DFT-r2SCAN gives K3TaSeTe3 (space group No. 160) a cell volume per atom of 38 Å^3/atom.
r²SCAN+D3(BJ) predicts that ordered HfSe1.75Te0.25 (space group No. 156) (-4.5% equibiaxial strain in (0001)) has a near-Fermi-level density of states (DOS, window half-width ≈ 0.4 eV) of 0.153 states/eV per atom, an energy relative to the unstrained structure of 48.03 meV atom⁻¹ and an average in-plane stress (σxx + σyy)/2 (tensile > 0) of -6.946 GPa.
PBEsol+DMFT gives Zr2CrAg (space group No. 123) a long-time d-shell moment in the paramagnet (maximum over sites) of 0.537 μB, a highest instantaneous on-site magnetic moment of the d electrons of 2.008 μB and an effective mass enhancement of 1.243.
DFT-r2SCAN predicts that Ag2CdSiSeTe3 (space group No. 39) (Cm ordering, 42% unlike pairs) has an enthalpy of formation of -0.3 eV/atom.
MS0 gives Sr3Al2O6 (space group No. 139) (+2.4% equibiaxial strain in (100)) a harmonic mean of the directional hole effective masses of 1.114 m_e.
PBEsol+SOC predicts that Pd2Ga (space group I4/mcm) has a near-Fermi-level density of states (DOS, window half-width ≈ 0.2 eV) of 0.392 states/eV per atom.
LDA+SOC predicts that MnS (space group No. 186) (using the MgS cell parameters) has a near-Fermi-level density of states (DOS, window half-width ≈ 0.2 eV) of 0.545 states/eV per atom, a maximum site-projected spin moment of 4.267 μB and a largest orbital moment magnitude on any atom of 0.006 μB. As measured, unstrained MnS (wurtzite, P63mc) has an ordered moment of 5 μB (for Mn).
N12 gives ordered Ba0.5Ca0.5Al2Se2Te2 (space group No. 21) an enthalpy of formation of -0.9 eV/atom.
rev-vdW-DF2 gives MoSn3S8 (space group No. 156) an a of 3.582 Å, a c lattice constant of 23.52 Å, a ρ of 4.500 g/cm³ and a mean distance to the closest neighbouring atom of 2.546 Å.
MACE-MPA-0 (machine-learned potential) predicts that ordered Sc2P0.5As0.5Bi (space group No. 10) (-1% equibiaxial strain in (010)) has a cell volume per atom of 23 Å^3/atom.
DFT-r2SCAN predicts that Hf3Mo2C2N3 (space group No. 160) (pressure: 7.5 GPa) has a cell volume per atom of 11 Å^3/atom.
DFT-r2SCAN gives W8Re (space group No. 139) a C33 of 554.3 GPa, a C44 of 163.8 GPa, a Hill-averaged Poisson ratio of 0.283, a longitudinal wave velocity of the polycrystalline aggregate of 5.324 km s⁻¹, a polycrystalline transverse sound velocity of 2.926 km s⁻¹ and an elastic Debye temperature θD of 387.2 K.
PET-OMAD-S (machine-learned potential) predicts that B2 IrAl (space group Pm-3m) (+0.75% uniaxial strain along [001]) has a cell volume per atom of 13 Å^3/atom.
WC predicts that SrHfSe3 (space group Amm2) has a theoretical direct gap Eg,dir of 0.877 eV.
r²SCAN+rVV10 gives C8H6O4S2W (space group No. 2) (pressure: 2 GPa) a me* of 2.88 m_e.
DFT-r2SCAN gives K2Cd2STeSe (space group Cm) (-1.5% biaxial strain in the (001) plane) a cell volume per atom of 31 Å^3/atom.
optPBE-vdW predicts that Rh3Co2 (space group No. 166) has a cell volume per atom of 13 Å^3/atom.
DFT-PBEsol predicts that PbHfSiO5 (space group C2/c) (+0.75% biaxial strain in the (100) plane) (remark: doubtful) has a me* of 1.39 m_e.
HSE03 gives LaFeGa5 (space group No. 123) (remark: not the ground state; doubtful) a theoretical electronic band gap of 0.0 eV.
DFT-r2SCAN gives TaMo3 (space group Immm) an enthalpy of formation of -0.1 eV/atom.
DFT-PBEsol gives Al3S4 (space group No. 227) a cell volume per atom of 18 Å^3/atom.
HSE06+D3(BJ) predicts that MoVS2Se2 (space group No. 187) has a near-Fermi-level density of states (DOS, window half-width ≈ 0.2 eV) of 0.084 states/eV per atom, a spin polarisation in the vicinity of the Fermi level of 43.90 % and a maximum site-projected spin moment of 1.097 μB.
DFT-PBEsol predicts that Ba2FeCuO4 (space group No. 12) (pressure: 4.5 GPa) has a maximum site-projected spin moment of 2.315 μB.
DFT-PBEsol gives LiZrCoSi (space group No. 216) a ρ of 5.926 g/cm³, a mean distance to the closest neighbouring atom of 2.564 Å, an a of 5.921 Å and a mean bond length between the Co site and its 8 nearest neighbours of 2.564 Å.
DFT-r2SCAN predicts that ordered Cd0.125Hg0.125Zn0.75Te (space group No. 8) has a harmonic mean of the directional hole effective masses of 0.270 m_e.
DFT-r2SCAN gives CoTiVO4 (space group No. 8) a theoretical electronic band gap of 0.0 eV.
TPSS predicts that Nb3Cr3C2N4 (space group No. 156) has a net magnetic moment μ of 0.5 μB per atom.
DFT-r2SCAN gives Ni7Pt2 (space group No. 189) a net magnetic moment μ of 0.7 μB per atom.
DFT-PBEsol gives ScTiCoZn (space group No. 99) a near-Fermi-level density of states (DOS, window half-width ≈ 0.2 eV) of 0.923 states/eV per atom, a mean Fermi speed of 2.472 10⁵ m/s, a spin polarisation in the vicinity of the Fermi level of -4.95 % and a maximum site-projected spin moment of 0.245 μB.
HISS gives NiFe (space group No. 131) (Pmmm initial structure) a net magnetic moment μ of 1.9 μB per atom. In experiments on Fe0.5Ni0.5 (alloy, Fm-3m), the saturation moment per atom is 1.56 μB (single crystal, 300 K, disordered, volume magnetization).
DFT-PBEsol gives Cd4HgSe5 (space group I4/mmm) a cell volume per atom of 23 Å^3/atom.
DFT-r2SCAN predicts that TiVWCo9 (space group R3m) (-3.6% biaxial strain in the (11-20) plane, other dimensions held) has a mean distance to the closest neighbouring atom of 2.371 Å, a distance from tungsten to the closest atom in its first coordination shell of 2.430 Å and a distance from tungsten to the furthest atom in its first coordination sphere of 2.501 Å.